Computed values

With PBEsol (partly with r²SCAN force constants) + T-matrix and Boltzmann transport, we obtain for Ce on In's site in ZnInGaO4 [R3m] (ordered model, charge +1, no free-carrier scattering, 1e20 defects/cm³, averaged over directions) (remark: the same calculation in r2SCAN missed its lab check on dopants that give free carriers; the defect's scattering is probably a little low; the real, disordered material conducts heat much less well) a lattice thermal conductivity at 300 K (free paths limited by boundaries to 20 nm) of 5.10 W/(m K), a lattice thermal conductivity at 300 K (free paths limited by boundaries to 100 nm) of 8.94 W/(m K) and a lattice thermal conductivity at 300 K (free paths limited by boundaries to 1000 nm) of 15.0 W/(m K). With PBEsol (partly with r²SCAN force constants) + T-matrix and Boltzmann transport, we obtain for Er on Si's site in 4H-SiC [P63mc] (4H polytype, quasi-cubic (k) Si site, charge +1, 2 unpaired electrons, no free-carrier scattering, 1e20 defects/cm³, averaged over directions) (remark: the same calculation in r2SCAN missed its lab check on dopants that give free carriers; the defect's scattering is probably a little low; leaves out scattering by the defect's spin or reorientation; rough, as its electronic state depends on the k-points; sensitive to a small gap between the defect's levels) a lattice thermal conductivity at 300 K (free paths limited by boundaries to 20 nm) of 23.6 W/(m K), a lattice thermal conductivity at 300 K (free paths limited by boundaries to 100 nm) of 48.7 W/(m K) and a lattice thermal conductivity at 300 K (free paths limited by boundaries to 1000 nm) of 75.4 W/(m K). Calculations on an interstitial Cl atom (Cl_i) in GaAs (gallium monoarsenide) (1×10²⁰ cm⁻³ of defects in the +1 charge state, neglecting phonon-carrier scattering) with PBEsol (partly with r²SCAN force constants) + T-matrix and Boltzmann transport (remark: the same calculation in r2SCAN missed its lab check on dopants that give free carriers; the defect's scattering is probably a little low; from a small supercell, whose images affect the defect strongly; rough, as an atom is too loosely held to be harmonic) yield a lattice thermal conductivity at 300 K (free paths limited by boundaries to 20 nm) of 4.69 W/(m K), a lattice thermal conductivity at 300 K (free paths limited by boundaries to 100 nm) of 8.48 W/(m K) and a lattice thermal conductivity at 300 K (free paths limited by boundaries to 1000 nm) of 13.4 W/(m K). With PBEsol (partly with r²SCAN force constants) + T-matrix and Boltzmann transport, we obtain for an interstitial Au atom (Au_i) in β-trisilicon tetranitride (defect charge +1, conc. 1E20 cm-3, w/o free-carrier scattering, directional avg.) (remark: the same calculation in r2SCAN missed its lab check on dopants that give free carriers; the defect's scattering is probably a little low; this method makes the pure crystal's conductivity far too high) a lattice thermal conductivity at 300 K (with only the defect's force-constant change, as if it had no mass) of 133 W/(m K). Calculations on Nb on In's site in zinc-blende InAs [F-43m] (charge +1, 1 unpaired electron, no free-carrier scattering, 1e20 defects/cm³) with r²SCAN + T-matrix and Boltzmann transport (remark: this method missed its lab check on dopants that give free carriers; the defect's scattering is probably a little low; leaves out scattering by the defect's spin or reorientation; the host's gap nearly or wholly closes in this functional; sensitive to a small gap between the defect's levels) yield a lattice thermal conductivity at 300 K (free paths limited by boundaries to 20 nm) of 2.72 W/(m K), a lattice thermal conductivity at 300 K (free paths limited by boundaries to 100 nm) of 5.39 W/(m K) and a lattice thermal conductivity at 300 K (free paths limited by boundaries to 1000 nm) of 9.90 W/(m K). With PBEsol (partly with r²SCAN force constants) + T-matrix and Boltzmann transport, we obtain for a Co-on-Si substitution (CoSi) in zinc-blende GeSi (ordered structure, neutral charge state with 1 unpaired electron) (remark: the same calculation in r2SCAN missed its lab check; leaves out scattering by the defect's spin or reorientation; rough, as its electronic state depends on the k-points; the real, disordered material conducts heat much less well) a lattice thermal conductivity at 300 K (1e17 defects/cm³) of 107 W/(m K), a lattice thermal conductivity at 300 K (1e18 defects/cm³) of 96.5 W/(m K), a lattice thermal conductivity at 300 K (1e19 defects/cm³) of 67.5 W/(m K) and a lattice thermal conductivity at 300 K (1e20 defects/cm³) of 30.7 W/(m K). With HSE06 (partly with r²SCAN force constants) + T-matrix and Boltzmann transport, we obtain for a Gd-on-Ga substitution (GdGa) in beta-gallium sesquioxide [#12] (octahedral Ga site, neutral charge state, defect concentration 1 × 10²⁰ cm⁻³, lattice parameters b < c < a) (remark: the same calculation in r2SCAN missed its lab check) a lattice thermal conductivity at 300 K (along a) of 9.34 W/(m K), a lattice thermal conductivity at 300 K (along b) of 15.3 W/(m K) and a lattice thermal conductivity at 300 K (perpendicular to a and b) of 12.1 W/(m K). With HSE06 (partly with r²SCAN force constants) + T-matrix and Boltzmann transport, we obtain for an interstitial H atom (H_i) in ZnSe (zinc monoselenide) (1×10²⁰ cm⁻³ of defects in the +1 charge state, neglecting phonon-carrier scattering) (remark: the same calculation in r2SCAN missed its lab check on dopants that give free carriers; the defect's scattering is probably a little low; rough, as an atom is too loosely held to be harmonic) a lattice thermal conductivity at 300 K (free paths limited by boundaries to 20 nm) of 3.24 W/(m K), a lattice thermal conductivity at 300 K (free paths limited by boundaries to 100 nm) of 5.39 W/(m K) and a lattice thermal conductivity at 300 K (free paths limited by boundaries to 1000 nm) of 7.67 W/(m K).